First-principles data

We ran evGW0@r2SCAN on monoclinic ordered In0.375Ga0.5Al0.125N (space group No. 6) and found that its theoretical smallest direct gap is 1.769 eV and its median energy of the optical transitions is 7.805 eV.
We ran HSE06+D3 on hexagonal ordered InTe0.5Se0.5 (space group No. 186) and found that its theoretical band gap is 0.9 eV.
We ran SevenNet-l3i5 (machine-learned potential) on rhombohedral ordered Na0.8Li0.2I (space group No. 166) and found that its volume is 33 Å³/atom.
We ran LDA on trigonal SnIn4Te7 (space group No. 164) and found that its density of states within about 0.4 eV of the Fermi level is 0.388 states/eV per atom.